{"compound": "NH2 on Rh(211) with 2.8 preadsorbed CH2CHCH2 per nm²", "system": "slab cell with a surface area of 1.07 nm²", "method": "rev-vdW-DF2", "d_min(N–Rh), adsorbate N to surface Rh [Å]": 2.07, "N–H bond length in the adsorbate [Å]": 1.02}